## Au3 Cu1 [C2/m, monoclinic]
HISS results
average DOS within approximately ±0.4 eV of the Fermi level: 0.231 states/eV per atom

## ZrNbSb [Pnma], (100) surface, 14.7 Å film
GGA-PBEsol results
average DOS within approximately ±0.2 eV of the Fermi level: 0.693 states/eV per atom

## CdZn4S2Se3 [Imm2], (100) surface, 7.9 Å film
HSE results
⟨d_NN⟩: 2.372 angstrom
slab thickness between the outermost nuclei: 6.912 angstrom
shortest interatomic distance: 2.290 angstrom

## Co2 Hf3 Zn3 [P31m, trigonal], Ni dopant on a Co site, 1/6 substitution
DFT-LDA results
remark: doubtful: it includes the strain energy of another functional's geometry
substitution energy E_sub: -0.05 eV

## La5InAl4 [P4/mmm], Pb substituting for Al (site 2 of 2), 1 in 16
GGA-PBEsol results
average DOS within approximately ±0.4 eV of the Fermi level: 0.597 states/eV per atom

## Ba3 Nb2 O9 Ti1 [P-3m1, trigonal]
PBEsol+DMFT results
calculated energy band gap: 0.00 eV

## ZrPtIn5 [P4/mmm], neutral C interstitial, 28-atom cell
HSE results
average DOS within approximately ±0.4 eV of the Fermi level: 0.327 states/eV per atom

## (0 1 0) As1 Ni1 Ti2 surface [P21/m, monoclinic], t_film = 3.6 Å
HSE results
workfunction: 3.86 eV

## Al1 Cu1 Ir1 Ru1 [P4mm, tetragonal]
GGA-PBEsol results
bulk modulus B_0: 232 GPa

## ordered In0.5Al0.5P0.5Sb0.5 [P21/m, monoclinic], neutral In on the Al site, supercell of 32 atoms
GGA-PBEsol results
mean radial displacement of the defect's first coordination shell (positive outward): 0.107 angstrom
maximum host-atom displacement Δr_max: 0.354 angstrom

## (11-20) C1 N3 Nb2 Zr2 surface [R3m, rhombohedral], t_film = 6.4 Å
r²SCAN results
workfunction: 3.17 eV

## Pb6 S3 Se4 Sn1 [P1, triclinic], neutral S on the Se site (site 1 of 4), supercell of 28 atoms
GGA-PBEsol results
mean radial displacement of the defect's first coordination shell (positive outward): -0.056 angstrom
maximum host-atom displacement Δr_max: 0.087 angstrom

## Hf4AuGeN2 [P-6m2]
HSE results
remark: doubtful: it includes the strain energy of another functional's geometry
formation energy from the elements: -1.13 eV/atom

## ordered Sn0.5Si0.5O2 [Cmmm, orthorhombic], S dopant on an O site (3-fold site), 1/16 substitution
GGA-PBEsol results
substitution energy E_sub: 4.18 eV

## PdZn7 [Fm-3m], neutral Zn vacancy (next to 2 Pd and 10 Zn), 32-atom cell
HSEsol results
average DOS within approximately ±0.4 eV of the Fermi level: 0.204 states/eV per atom

## Pd3 Te4 [R-3m, rhombohedral]
GGA-PBEsol results
remark: doubtful: two programs disagree under PBEsol
formation energy from the elements: -0.30 eV/atom

## Ni1 Rh3 [Pm-3m, cubic], Zn dopant on a Ni site, 1/8 substitution
GAM results
average DOS within approximately ±0.4 eV of the Fermi level: 1.317 states/eV per atom
spin polarization ratio near the Fermi energy: -26.69 %
maximum local spin moment: 0.945 μ_B

## Al2 Cu1 Rh1 [Cmme, orthorhombic]
LAK results
average DOS within approximately ±0.4 eV of the Fermi level: 0.110 states/eV per atom

## (1 1 0) Ga1 Sb1 Sn2 surface [I-42d, tetragonal], t_film = 6.7 Å
HSEsol results
remark: doubtful
workfunction: 4.59 eV

## (1 1 0) Hf1 Nb1 Si6 Ti1 surface [Imm2, orthorhombic], t_film = 6.9 Å
HSE results
workfunction: 3.81 eV

## Pb2CdSnTe4 [R3m]
HSE results
calculated energy band gap: 0.53 eV

## S8 Ta5, Nb dopant on a Ta site (site 1 of 3) in a sheet, 1/10 substitution
vdW-DF2 results
remark: doubtful: it includes the strain energy of another functional's geometry
substitution energy E_sub: -0.52 eV

## pyrochlore Y2Mo2O7
SOGGA results
average DOS within approximately ±0.4 eV of the Fermi level: 0.307 states/eV per atom
spin polarization ratio near the Fermi energy: 85.66 %
maximum local spin moment: 1.691 μ_B

## (11-20) Ba1 F6 Re1 surface [R-3m, rhombohedral], t_film = 3.7 Å
r2SCAN+rVV10 results
maximum local spin moment: 1.764 μ_B